First-principles data

Fe2 Sc1 V1(110) slab (space group P4/mmm), 8.2 Å film; PBEsol; surface formation energy: 2.29 J/m^2
Ir1 La1 Zn1(11-20) slab (space group P-6m2), 10.8 Å film; HSEsol (remark: doubtful: it includes the strain energy of another functional's geometry); surface formation energy: 1.22 J/m^2
Au1 Co8(001) slab (space group I4/mmm), 5.3 Å film; PBEsol; surface formation energy: 2.70 J/m^2
Be1 I3 Rb1(001) slab (space group C2/m), 18.0 Å film; MS1 (remark: doubtful: it includes the strain energy of another functional's geometry); surface formation energy: 0.04 J/m^2
N1 V2 Zn1(10-10) slab (space group P63/mmc), 7.4 Å film; PET-MAD-S 1.6 (machine-learned potential); surface formation energy: 2.61 J/m^2
cobalt pyrophosphate(010) slab (space group P21/c), 4.8 Å film; MACE-MPA-0 (machine-learned potential) (remark: not the ground state); surface formation energy: 0.47 J/m^2
Cu1 Sc1 Se1 Sr1 Te2(110) slab (space group Cmcm), 4.0 Å film; HSE06; surface formation energy: 0.52 J/m^2
potassium borohydride(100) slab (space group P42/nmc), 11.6 Å film; LAK (remark: doubtful: it includes the strain energy of another functional's geometry); surface formation energy: 0.29 J/m^2
Ag2 La1 Pd5(100) slab (space group I4/mmm), 8.3 Å film; AM05 (remark: doubtful: it includes the strain energy of another functional's geometry); surface formation energy: 1.40 J/m^2
Pd2 Ta1 Zn1(110) slab (space group P4/mmm), 4.0 Å film; PET-OMat-S (machine-learned potential); surface formation energy: 1.79 J/m^2
Ni1 Pt1(001) slab (space group I41/amd), 3.8 Å film; HSE06 (remark: doubtful: it includes the strain energy of another functional's geometry); surface formation energy: 1.84 J/m^2
magnesium orthogermanate(001) slab (space group Fddd), 13.5 Å film; HISS (remark: doubtful: it includes the strain energy of another functional's geometry); surface formation energy: 1.19 J/m^2
W3Cr (space group Fm-3m), (110) surface, 4.4 Å film; r²SCAN; surface formation energy: 3.26 J/m^2
Ra2 Sn1(311) slab (space group Fm-3m), 10.2 Å film; PET-MAD-S 1.6 (machine-learned potential); surface formation energy: 0.46 J/m^2
CaAs2 (space group Pnma), (010) surface, 3.8 Å film; PET-OMAD-S (machine-learned potential); surface formation energy: 0.68 J/m^2
Pd7ZnSb2As2 (space group I4/mmm), (100) surface, 8.0 Å film; HSE06 (remark: doubtful: it includes the strain energy of another functional's geometry); surface formation energy: 0.83 J/m^2
Ag3 Pt1(100) slab (space group I4/mmm), 6.1 Å film; HSE06 (remark: doubtful: it includes the strain energy of another functional's geometry); surface formation energy: 1.09 J/m^2
Al3 Rh1 Sc3 Sn2(10-10) slab (space group P-62m), 12.0 Å film; HSE06 (remark: doubtful: it includes the strain energy of another functional's geometry); surface formation energy: 1.13 J/m^2
Ba2H3I (space group P-3m1), (11-20) surface, 8.9 Å film; r²SCAN; surface formation energy: 0.40 J/m^2
KHS (space group Pmc21), (110) surface, 4.1 Å film; LDA (remark: doubtful: it includes the strain energy of another functional's geometry); surface formation energy: 0.10 J/m^2
Fe8 Zn1(100) slab (space group I4/mmm), 8.4 Å film; HISS (remark: doubtful: it includes the strain energy of another functional's geometry); surface formation energy: 1.80 J/m^2
Al6 Ir5 Rh1(010) slab (space group Cmmm), 12.7 Å film; BLYP (remark: doubtful: it includes the strain energy of another functional's geometry); surface formation energy: 1.13 J/m^2
As4 Ga4 In1 P1(11-20) slab (space group R3m), 6.0 Å film; r2SCAN+D3(BJ)-ATM (remark: doubtful: it includes the strain energy of another functional's geometry); surface formation energy: 0.82 J/m^2
Fe2Ir (space group C2/m), (100) surface, 16.7 Å film; r²SCAN; surface formation energy: 2.82 J/m^2